compound	symmetry	method	formation energy per atom [eV per atom]
intermetallic Y₂MgRh₄Ga₃	P4̄m2	r2SCAN	-0.81